Computed values

formula	space group	theory	result
intermetallic NiCu₂Al	R-3m	EAM (force field)	elastic stiffness constant C44 20.33 GPa; ν (Hill average) 0.344; longitudinal wave velocity of the polycrystalline aggregate 4.045 km/s; isotropic aggregate V_S 1.974 km/s; elastic Debye temperature θ_D 282.5 K
hafnium niobium nitride Hf₄NbN₅	R-3m	PET-OMAD-S (machine-learned potential)	elastic stiffness constant C44 204.7 GPa; ν (Hill average) 0.246
intermetallic CoCu	P-6m2	MACE-MPA-0 (machine-learned potential)	elastic stiffness constant C44 46.98 GPa
InGaS2	R3m	PET-OMAD-S+D3(BJ) (machine-learned potential)	elastic stiffness constant C44 15.89 GPa; ν (Hill average) 0.265